Computed values

transition-state theory on rev-vdW-DF2//r2SCAN+rVV10 predicts that the reaction O-H* + O-Si(nPr)(OMe)2* → (O)2Si(nPr)(OMe)* + MeOH (later ligand exchange; following O-H* + Si(nPr)(OMe)3 → O-Si(nPr)(OMe)2* + MeOH; the grafted Si is bonded to one O of the surface) on amorphous SiO2 with 4.1×10¹⁴ OH/cm² (1.45 nm² cell) (remark: r2SCAN+rVV10 missed its lab check on barriers; one patch of a glass that a learned potential made) has a log10(k/s⁻¹) at 100 °C of -3.0, a log10(k/s⁻¹) at 200 °C of 0.0, a log10(k/s⁻¹) at 300 °C of 1.9 and a log10(k/s⁻¹) at 400 °C of 3.3. transition-state theory on rev-vdW-DF2//r2SCAN+rVV10 predicts that the reaction SiH2CH3* + H* → SiH2* + CH4(g) (elimination from an adsorbed fragment; the group's CH3 leaves with the other site's H) at two neighbouring rebonded atoms at a step's foot (Si-SiH2CH3 and Si-H) on otherwise H-covered Si(001)-(2×1) with SB steps (rebonded) (4.73 nm² cell) (remark: not checked against measurements) has a log k (base 10, s⁻¹) relative to the beginning of the reaction pathway, T = 400 °C of -7.5, a log k (base 10, s⁻¹) relative to the beginning of the reaction pathway, T = 600 °C of -2.8, a log k (base 10, s⁻¹) relative to the beginning of the reaction pathway, T = 800 °C of 0.2 and a log k (base 10, s⁻¹) relative to the beginning of the reaction pathway, T = 1000 °C of 2.2. transition-state theory on r2SCAN+rVV10 gives the reaction Si2H5* → SiH2* + SiH3* (decomposition of an adsorbed fragment; the group's SiH3 moves to a surface Ge atom that is three or more bonds from its site, and its Si atom bonds to a surface Ge atom that is two bonds from its site) at the two atoms of one dimer (Ge-Si2H5 and Ge-H) on Ge(001)-(2×1) with no spectator adsorbates around the reaction site (2.56 nm² cell) (remark: this method missed its lab check on barriers; a higher saddle may lie on the way; a lower path may exist; a state with two lone dangling bonds may have a lower, spin-polarized form; other bonds change too; the reference surface relaxed to a lower form) a log10(k/s⁻¹) at 300 °C of -6.3, a log10(k/s⁻¹) at 400 °C of -3.5 and a log10(k/s⁻¹) at 500 °C of -1.5. transition-state theory on HSE06-D3(BJ)//r2SCAN+rVV10 with a ωB97M-V cluster correction predicts that the reaction N-H* + Al(iBu)3 → N-Al(iBu)2* + isobutane (first ligand exchange) on β-Si3N4(0001) with respective NH2 and NH surface densities of 6.0 and 6.0 nm⁻² (1.50 nm² cell) (remark: r2SCAN+rVV10 missed its lab check on barriers) has a log10 surface reaction rate constant (s⁻¹, from the adsorbed state, 100 °C) of -6.3, a log10 surface reaction rate constant (s⁻¹, from the adsorbed state, 200 °C) of -2.3, a log10 surface reaction rate constant (s⁻¹, from the adsorbed state, 300 °C) of 0.3 and a log10 surface reaction rate constant (s⁻¹, from the adsorbed state, 400 °C) of 2.1.